Task: estimate the r2SCAN result for Sr2Ca2Au3 in R-3m.
Answer: modulus of the calcium nuclear quadrupole coupling e²Qq/h 1.23 MHz and highest-frequency Ca NQR line 0.264 MHz

Q: What does r²SCAN+rVV10 give for LaCsTeCl2 in Cmcm?
A: The modulus of the lanthanum nuclear quadrupole coupling e²Qq/h is 73.9 MHz, the highest-frequency La NQR line is 15.8 MHz, the electric field gradient (EFG) Vzz at tellurium nuclei is -13.4 ×10²¹ V/m², the Te-site field-gradient asymmetry parameter is 0.01, the electric field gradient (EFG) Vzz at chlorine nuclei is 1.92 ×10²¹ V/m² and the Cl-site field-gradient asymmetry parameter is 0.18.

Q: What does r2SCAN give for Au2Cu2PtPd2 in C2/m?
A: The modulus of the copper nuclear quadrupole coupling e²Qq/h is 4.47 MHz and the highest-frequency Cu NQR line is 2.43 MHz.

Q: What does r²SCAN+rVV10 give for GaMnSr2Te5 in Cmc2_1?
A: The modulus of the gallium nuclear quadrupole coupling e²Qq/h is 10.4 MHz and the highest-frequency Ga NQR line is 5.79 MHz.